Computed values

* Y4CPb2 (I4/mmm, no. 139): SevenNet-l3i5 (machine-learned potential) bulk modulus 64 GPa
* V2Ta3Si4 (P21/c): r²SCAN+SOC volume 14 Å³/atom
* Ba3SrFe2Se9 (P3m1, no. 156): DFT-HSE06 (remark: not the ground state) density of states within about 0.4 eV of the Fermi level 0.304 states/eV per atom, spin polarisation near the Fermi level -0.84 %, largest spin moment on one atom 3.716 μB
* Cu2Al9 (P2_1/c, no. 14), shear strain of +2.25% between the [010] and [100] directions: DFT-PBEsol (remark: doubtful) energy relative to the unstrained cell 0.773 meV/atom
* Ta2Mo4C3 (C2/m, no. 12), C2/m site ordering, fraction of unlike pairs = 50%: PET-OMat-S (machine-learned potential) lowest optical phonon at the zone centre (negative if imaginary) 127.5 cm⁻¹
* TlNiAlF6 (P312), +1.2% biaxial strain in the (0001) plane: WC mean electron mass 5.44 m_e
* Cu4In2Sn (R-3m, no. 166), at 3 GPa: DFT-r2SCAN volume 17 Å³/atom
* MoPt2Te6 (C2/m): rev-vdW-DF2 volume 26 Å³/atom